the gas-phase ligand-exchange reaction Ti(CH3)Cl3 + AlCl3 → TiCl4 + Al(CH3)Cl2 was studied in ωB97X-D3(BJ), where its d(Ti–Cl) of the new bond in the first product equals 2.16 Å, its Ti–Cl Mayer bond order in the first product (new bond) equals 1.20, its partial atomic charge (Hirshfeld) on Ti in product 1 equals 0.42 e, its interatomic distance R(Al-C) of the newly created bond in the second product equals 1.93 Å, its second-product Mayer bond order for the newly created Al–C bond equals 1.13 and its Hirshfeld charge on Al in the second product equals 0.56 e.
the gas-phase ligand-exchange reaction Ti(CH3)Cl3 + SiH2Cl2 → TiH(CH3)Cl2 + SiHCl3 was studied in ωB97X-D3(BJ), where its Ti–Cl interatomic distance for the bond that reacts in the first reactant equals 2.17 Å, its Mayer bond index for the Ti-Cl bond that reacts in the first reactant equals 1.15, its Hirshfeld partial charge on the Ti atom of the first reactant equals 0.45 e, its r(Si-H) for the reacting bond of reactant 2 equals 1.47 Å, its Mayer bond order of the reacting Si-H bond in the second reactant equals 0.94 and its Hirshfeld atomic charge q(Si) in the second reactant equals 0.35 e.